Relaxed structures from a DFT study of SiH3 adsorbed on Si-terminated Mo3Si(110) precovered with 5.9 I per nm²

They can include metastable forms and reference structures, such as a clean host or a free molecule. Learned potentials proposed many of the starting structures, and made any amorphous part.

A slab (H3I8Mo48Si25), relaxed in rev-vdW-DF2 with the first 32 atoms held:
84
Lattice="11.9807 0 0 -3.9936 11.2955 0 0 0 22.5" pbc="T T F"
Si 5.99 0 6
Si 9.984 1.412 6
Si 1.997 2.824 6
Si 5.99 4.236 6
Si -1.997 5.648 6
Si 1.997 7.06 6
Si 5.99 8.472 6
Si -1.997 9.884 6
Mo 0.499 0.706 6.865
Mo 3.494 0.706 6.865
Mo -0.499 3.53 6.865
Mo 8.486 3.53 6.865
Mo 4.493 6.354 6.865
Mo 7.488 6.354 6.865
Mo 0.499 9.178 6.865
Mo 3.494 9.178 6.865
Mo 7.987 0.706 7.729
Mo 5.99 2.118 7.729
Mo 3.994 3.53 7.729
Mo 1.997 4.942 7.729
Mo 0 6.354 7.729
Mo -1.997 7.766 7.729
Mo 7.987 9.178 7.729
Mo 5.99 10.589 7.729
Mo 1.498 2.118 8.594
Mo 10.483 2.118 8.594
Mo 6.489 4.942 8.594
Mo 9.485 4.942 8.594
Mo 2.496 7.766 8.594
Mo 5.491 7.766 8.594
Mo -1.498 10.589 8.594
Mo 1.498 10.589 8.594
Si 11.977 0.002 9.433
Si 3.984 1.41 9.449
Si 7.978 2.822 9.434
Si 0.016 4.245 9.437
Si 3.982 5.649 9.437
Si 0.004 8.479 9.43
Si 3.997 9.891 9.43
Si 7.986 7.077 9.45
Mo 9.416 0.627 10.329
Mo 6.538 0.793 10.318
Mo 5.419 3.452 10.323
Mo 2.557 3.629 10.347
Mo -1.462 6.429 10.289
Mo -2.539 9.108 10.343
Mo 6.537 9.258 10.315
Mo 1.445 6.284 10.361
Mo 1.994 0.689 11.133
Mo 0.011 2.123 11.109
Mo 9.988 3.533 11.11
Mo 7.989 4.943 11.11
Mo 5.985 6.343 11.12
Mo 4 7.771 11.135
Mo 2.005 9.2 11.098
Mo -0.011 10.579 11.162
Mo 4.403 1.937 12.124
Mo 7.612 2.27 12.108
Mo 0.372 4.753 12.135
Mo 8.402 7.625 12.132
Mo -0.469 7.882 12.089
Mo 4.371 10.405 12.149
Mo 7.62 10.738 12.074
Mo 3.661 5.155 12.212
Si 6.024 0.049 12.695
Si 9.936 1.408 12.681
Si 2.001 2.868 12.691
Si 5.974 4.211 12.69
Si -1.992 5.71 12.687
Si 2.009 7.047 12.714
Si 6.002 8.529 12.693
Si -2.048 9.825 12.86
H -0.685 7.828 13.933
Si 0.819 7.971 14.492
I 11.29 0.518 14.737
H 1.109 9.4 14.726
I 3.375 2.029 14.775
I 7.253 3.277 14.823
I -0.69 4.651 14.825
I 7.225 7.593 14.806
I 3.673 10.525 14.892
I 3.786 5.682 14.97
I -1.784 9.911 15.554
H 0.675 7.192 15.747

A slab (H3I8Mo48Si25), relaxed in rev-vdW-DF2 with the first 32 atoms held:
84
Lattice="11.9807 0 0 -3.9936 11.2955 0 0 0 22.5" pbc="T T F"
Si 5.99 0 6
Si 9.984 1.412 6
Si 1.997 2.824 6
Si 5.99 4.236 6
Si -1.997 5.648 6
Si 1.997 7.06 6
Si 5.99 8.472 6
Si -1.997 9.884 6
Mo 0.499 0.706 6.865
Mo 3.494 0.706 6.865
Mo -0.499 3.53 6.865
Mo 8.486 3.53 6.865
Mo 4.493 6.354 6.865
Mo 7.488 6.354 6.865
Mo 0.499 9.178 6.865
Mo 3.494 9.178 6.865
Mo 7.987 0.706 7.729
Mo 5.99 2.118 7.729
Mo 3.994 3.53 7.729
Mo 1.997 4.942 7.729
Mo 0 6.354 7.729
Mo -1.997 7.766 7.729
Mo 7.987 9.178 7.729
Mo 5.99 10.589 7.729
Mo 1.498 2.118 8.594
Mo 10.483 2.118 8.594
Mo 6.489 4.942 8.594
Mo 9.485 4.942 8.594
Mo 2.496 7.766 8.594
Mo 5.491 7.766 8.594
Mo -1.498 10.589 8.594
Mo 1.498 10.589 8.594
Si 3.99 1.408 9.421
Si 7.982 2.825 9.432
Si 0.009 4.237 9.429
Si 3.989 5.649 9.446
Si 8.004 7.08 9.446
Si 0.013 8.46 9.424
Si 3.985 9.894 9.426
Si 7.969 11.279 9.45
Mo 9.417 0.627 10.325
Mo 6.525 0.815 10.334
Mo 5.424 3.47 10.317
Mo 2.56 3.596 10.348
Mo -1.426 6.436 10.319
Mo -2.542 9.129 10.342
Mo 6.532 9.227 10.347
Mo 1.458 6.242 10.35
Mo 1.995 0.69 11.115
Mo -0.013 2.107 11.096
Mo 9.983 3.539 11.138
Mo 7.996 4.967 11.087
Mo 5.997 6.373 11.149
Mo 4.009 7.774 11.15
Mo 2.001 9.18 11.089
Mo -0.015 10.576 11.133
Mo 7.625 2.316 12.118
Mo 8.393 7.698 12.115
Mo -0.385 7.966 12.066
Mo 4.369 10.405 12.076
Mo 7.58 10.677 12.112
Mo 4.413 1.985 12.164
Mo 0.332 4.721 12.175
Mo 3.621 5.049 12.264
Si 5.961 0.033 12.675
Si 9.937 1.389 12.683
Si 1.931 2.799 12.683
Si 6.035 4.255 12.675
Si -1.973 5.697 12.677
Si 2.037 7.02 12.68
Si 6.005 8.491 12.872
Si -2.01 9.899 12.858
H 4.636 1.97 13.957
H 3.303 5.169 14.014
Si 3.703 3.41 14.14
I 0.731 7.907 14.713
I 11.115 0.445 14.793
I 8.913 6.72 14.803
I 3.344 10.621 14.764
I 7.306 3.199 14.855
I 0.258 4.222 14.96
I 5.46 7.736 15.325
I -1.455 10.661 15.324
H 3.795 3.405 15.619

A slab (H3I8Mo48Si25), relaxed in rev-vdW-DF2 with the first 32 atoms held:
84
Lattice="11.9807 0 0 -3.9936 11.2955 0 0 0 22.5" pbc="T T F"
Si 5.99 0 6
Si 9.984 1.412 6
Si 1.997 2.824 6
Si 5.99 4.236 6
Si -1.997 5.648 6
Si 1.997 7.06 6
Si 5.99 8.472 6
Si -1.997 9.884 6
Mo 0.499 0.706 6.865
Mo 3.494 0.706 6.865
Mo -0.499 3.53 6.865
Mo 8.486 3.53 6.865
Mo 4.493 6.354 6.865
Mo 7.488 6.354 6.865
Mo 0.499 9.178 6.865
Mo 3.494 9.178 6.865
Mo 7.987 0.706 7.729
Mo 5.99 2.118 7.729
Mo 3.994 3.53 7.729
Mo 1.997 4.942 7.729
Mo 0 6.354 7.729
Mo -1.997 7.766 7.729
Mo 7.987 9.178 7.729
Mo 5.99 10.589 7.729
Mo 1.498 2.118 8.594
Mo 10.483 2.118 8.594
Mo 6.489 4.942 8.594
Mo 9.485 4.942 8.594
Mo 2.496 7.766 8.594
Mo 5.491 7.766 8.594
Mo -1.498 10.589 8.594
Mo 1.498 10.589 8.594
Si 11.972 0.001 9.441
Si 7.992 2.824 9.436
Si 0.008 4.253 9.438
Si 3.994 5.652 9.425
Si 7.972 7.06 9.445
Si -0.007 8.47 9.431
Si 4.005 9.886 9.43
Si 4.001 1.426 9.451
Mo 9.441 0.61 10.338
Mo 6.534 0.791 10.304
Mo 5.442 3.463 10.344
Mo 2.535 3.599 10.303
Mo -1.451 6.44 10.311
Mo -2.571 9.104 10.316
Mo 6.555 9.28 10.35
Mo 1.447 6.281 10.36
Mo 1.995 0.699 11.123
Mo 0.006 2.123 11.14
Mo 9.99 3.549 11.09
Mo 5.985 6.337 11.139
Mo 4.006 7.773 11.115
Mo 2.002 9.19 11.1
Mo 0.004 10.592 11.108
Mo 7.974 4.937 11.153
Mo 4.419 1.974 12.143
Mo 7.548 2.283 12.067
Mo 3.602 5.052 12.09
Mo 8.395 7.588 12.121
Mo -0.4 7.927 12.081
Mo 4.375 10.379 12.127
Mo 0.388 4.754 12.156
Mo 7.64 10.824 12.242
Si 6 0.058 12.694
Si 9.975 1.411 12.673
Si 2.025 2.889 12.702
Si -1.974 5.693 12.686
Si 1.932 7.088 12.721
Si 6.013 8.51 12.696
Si -2.02 9.866 12.681
Si 5.941 4.168 12.862
H 3.761 4.908 13.932
Si 3.14 6.277 14.517
I 8.664 2.356 14.684
I 3.239 1.892 14.817
I 7.475 7.673 14.783
I -0.721 8.948 14.803
I 3.266 10.233 14.806
I -0.516 4.891 14.864
H 4.294 7.114 14.939
I 11.783 0.002 14.983
I 6.047 4.399 15.559
H 2.409 5.697 15.678

A slab (H3I8Mo48Si25), relaxed in rev-vdW-DF2 with the first 32 atoms held:
84
Lattice="11.9807 0 0 -3.9936 11.2955 0 0 0 22.5" pbc="T T F"
Si 5.99 0 6
Si 9.984 1.412 6
Si 1.997 2.824 6
Si 5.99 4.236 6
Si -1.997 5.648 6
Si 1.997 7.06 6
Si 5.99 8.472 6
Si -1.997 9.884 6
Mo 0.499 0.706 6.865
Mo 3.494 0.706 6.865
Mo -0.499 3.53 6.865
Mo 8.486 3.53 6.865
Mo 4.493 6.354 6.865
Mo 7.488 6.354 6.865
Mo 0.499 9.178 6.865
Mo 3.494 9.178 6.865
Mo 7.987 0.706 7.729
Mo 5.99 2.118 7.729
Mo 3.994 3.53 7.729
Mo 1.997 4.942 7.729
Mo 0 6.354 7.729
Mo -1.997 7.766 7.729
Mo 7.987 9.178 7.729
Mo 5.99 10.589 7.729
Mo 1.498 2.118 8.594
Mo 10.483 2.118 8.594
Mo 6.489 4.942 8.594
Mo 9.485 4.942 8.594
Mo 2.496 7.766 8.594
Mo 5.491 7.766 8.594
Mo -1.498 10.589 8.594
Mo 1.498 10.589 8.594
Si 11.975 -0.001 9.438
Si 3.996 1.419 9.434
Si 7.972 2.828 9.437
Si -0.004 4.241 9.44
Si 4 5.652 9.45
Si 7.989 7.064 9.434
Si -0.002 8.465 9.438
Si 3.99 9.888 9.441
Mo 9.418 0.625 10.323
Mo 6.542 0.799 10.325
Mo 5.412 3.466 10.335
Mo 2.54 3.617 10.306
Mo 1.456 6.267 10.321
Mo -1.444 6.44 10.321
Mo -2.561 9.095 10.326
Mo 6.544 9.265 10.322
Mo 2.001 0.707 11.119
Mo 0.003 2.123 11.12
Mo 9.977 3.524 11.114
Mo 7.985 4.944 11.13
Mo 6 6.375 11.131
Mo 3.998 7.764 11.139
Mo 1.997 9.164 11.124
Mo 0.006 10.584 11.114
Mo 4.368 1.933 12.13
Mo 7.622 2.291 12.121
Mo 0.406 4.782 12.127
Mo -0.363 7.921 12.112
Mo 4.398 10.416 12.131
Mo 7.613 10.749 12.121
Mo 8.367 7.593 12.158
Mo 3.555 5.056 12.278
Si 5.993 0.042 12.683
Si 9.935 1.388 12.693
Si 2.025 2.889 12.7
Si 5.931 4.235 12.697
Si -2.001 5.702 12.683
Si 1.941 6.989 12.708
Si 6.025 8.542 12.703
Si -2.049 9.864 12.69
H 3.072 4.571 13.897
H 4.9 7.052 14.564
Si 4.068 5.815 14.679
I 11.229 0.456 14.836
I 7.246 3.253 14.816
I -0.804 4.757 14.802
I -0.679 8.955 14.784
I 3.333 10.519 14.825
I 3.352 1.827 14.852
I 7.654 7.66 14.904
H 4.704 4.888 15.658
I 2.211 6.77 16.117

A slab (H3I8Mo48Si25), relaxed in rev-vdW-DF2 with the first 32 atoms held:
84
Lattice="11.9807 0 0 -3.9936 11.2955 0 0 0 22.5" pbc="T T F"
Si 5.99 0 6
Si 9.984 1.412 6
Si 1.997 2.824 6
Si 5.99 4.236 6
Si -1.997 5.648 6
Si 1.997 7.06 6
Si 5.99 8.472 6
Si -1.997 9.884 6
Mo 0.499 0.706 6.865
Mo 3.494 0.706 6.865
Mo -0.499 3.53 6.865
Mo 8.486 3.53 6.865
Mo 4.493 6.354 6.865
Mo 7.488 6.354 6.865
Mo 0.499 9.178 6.865
Mo 3.494 9.178 6.865
Mo 7.987 0.706 7.729
Mo 5.99 2.118 7.729
Mo 3.994 3.53 7.729
Mo 1.997 4.942 7.729
Mo 0 6.354 7.729
Mo -1.997 7.766 7.729
Mo 7.987 9.178 7.729
Mo 5.99 10.589 7.729
Mo 1.498 2.118 8.594
Mo 10.483 2.118 8.594
Mo 6.489 4.942 8.594
Mo 9.485 4.942 8.594
Mo 2.496 7.766 8.594
Mo 5.491 7.766 8.594
Mo -1.498 10.589 8.594
Mo 1.498 10.589 8.594
Si -0.001 0 9.433
Si 3.984 1.414 9.441
Si 7.976 2.827 9.433
Si 0.007 4.233 9.426
Si 3.991 5.647 9.441
Si 0.002 8.472 9.437
Si 3.993 9.89 9.427
Si 8.002 7.092 9.456
Mo 9.412 0.626 10.316
Mo 6.533 0.796 10.315
Mo 5.418 3.457 10.321
Mo 2.565 3.626 10.341
Mo 1.453 6.248 10.322
Mo -1.451 6.437 10.311
Mo 6.531 9.261 10.314
Mo -2.536 9.117 10.41
Mo 1.996 0.701 11.12
Mo 0.004 2.122 11.108
Mo 9.982 3.536 11.107
Mo 7.997 4.952 11.117
Mo 5.992 6.35 11.131
Mo 4.001 7.767 11.135
Mo 2.003 9.189 11.09
Mo -0.002 10.589 11.141
Mo 4.394 1.932 12.12
Mo 7.604 2.275 12.098
Mo 0.385 4.734 12.11
Mo -0.417 7.902 12.065
Mo 4.37 10.412 12.129
Mo 7.585 10.745 12.068
Mo 3.651 5.147 12.241
Mo 8.373 7.587 12.171
Si 2.012 7.032 12.639
Si 6.006 0.041 12.689
Si 9.914 1.413 12.663
Si 2.01 2.872 12.688
Si 5.971 4.21 12.682
Si -1.983 5.715 12.706
Si 5.998 8.542 12.694
Si -2.018 9.885 12.86
I 0.842 7.856 14.719
I 11.139 0.569 14.77
I 3.284 1.913 14.793
I 7.229 3.263 14.813
I -0.771 4.56 14.785
I 7.26 7.645 14.855
I 3.483 10.552 14.852
I 3.855 5.549 14.988
Si -1.744 9.84 15.248
H -1.874 8.423 15.708
H -0.402 10.34 15.666
H -2.761 10.632 16.002
